Simulation summary

- orthorhombic SrZn (001) (Pnma), 9.3 Å film: optB88-vdW (remark: doubtful: it includes the strain energy of another functional's geometry) specific surface energy 0.60 J/m2